{"compound": "F_O in amorphous In-Ga-Zn-O (In:Ga:Zn = 3:1:1)", "system": "original O-site coordination: 1 Ga + 3 In at 1.87, 2.18, 2.25 and 2.30 Å, respectively", "method": "DD-PBE0", "remark": "a learned potential made the glass; not checked against measurements; one site in one model", "Fermi level, counted upwards from the conduction band minimum, at which the ion takes two electrons and parts into a neutral O vacancy and a distant ion (charge +1) [eV]": 0.46}
{"compound": "Mo3Si", "space_group": "Pm-3n", "system": "interstitial Pd", "method": "r2SCAN", "remark": "not checked against measurements", "heat of solution of Pd from bulk palladium [eV]": 6.06}